Co₂Tl₂O₇ (space group Fd-3m)
functional: r²SCAN
magnetic moment: 0.00 μB per atom

Al₅Ga₃O₁₂ (space group Cm)
functional: r²SCAN
magnetic moment: 0.00 μB per atom

GaAl2P3 (space group Cc)
functional: r²SCAN
magnetic moment: 0.00 μB per atom

GeSeS (space group Pc)
functional: r²SCAN+D4
magnetic moment: 0.00 μB per atom

TiLi₃NaTeSe₃ (space group Pnma)
functional: r²SCAN+rVV10
magnetic moment: 0.00 μB per atom

CsGaAl2As2Te2 (space group I-4m2)
functional: HSE06+D3
magnetic moment: 0.00 μB per atom

Zn₃AsTe₂ (space group P6₃mc)
functional: r²SCAN+rVV10
magnetic moment: 0.00 μB per atom

Ti₂HfO₆ (space group P-31m)
functional: r²SCAN
magnetic moment: 0.00 μB per atom

Nb₂SnO₇ (space group C2/c)
functional: r²SCAN
magnetic moment: 0.00 μB per atom

In₅Sc₆S₁₁ (space group P-3m1)
functional: r²SCAN+rVV10
magnetic moment: 0.00 μB per atom

Ni₅Co (space group P-6m2)
functional: r²SCAN
magnetic moment: 0.92 μB per atom

LiThCu4 (space group F-43m)
functional: r²SCAN
magnetic moment: 0.00 μB per atom

MnAuS2 (space group P-6m2)
functional: r²SCAN
remark: the magnetic order is undecided
magnetic moment: 0.00 μB per atom

Cs4HfIn4SiP8 (space group I222)
functional: GGA-PBEsol
magnetic moment: 0.00 μB per atom

CuAu-ordered AlInAs₂
functional: r²SCAN+rVV10
magnetic moment: 0.00 μB per atom

Pd₂CaB (space group P6₂22)
functional: r²SCAN
magnetic moment: 0.00 μB per atom